DFT results

Q: What does r2SCAN on r2SCAN+rVV10 geometries give for a surface Hf atom (bonded to 6 O, and to Br of the adsorbate; 3.1 Å below the adsorbate-free surface's top heavy atom) beside reacted SiBr4 (split into Br3Si (on O) and Br (on Hf)) on amorphous HfO2 with 6.7 OH per nm² (coverage 0.84 per nm²) (remark: one small patch, and a learned potential made the glass; other products may be lower)?
A: The net Bader charge of the hafnium atom in the ground state is 2.63 e and the q_Bader(Hf) with the core hole (hole charge included) is 2.72 e.